Calculated properties

When a (010)-oriented Tb2Ir2Hg surface [C2/c, monoclinic] is calculated with r2SCAN meta-GGA, the work function is 3.61 eV.

We ran r2SCAN meta-GGA on a (121)-oriented Mg3Mn4Si4 surface [Immm, orthorhombic] and found that its work function is 4.19 eV.

We ran DFT (PBEsol) on the (11-26) surface of HfNi6Si4 [R-3m] (no spin) and found that its work function is 4.63 eV.

We ran r²SCAN+rVV10 on the (11-22) surface of YRh3 [P63/mmc] and found that its work function is 4.11 eV.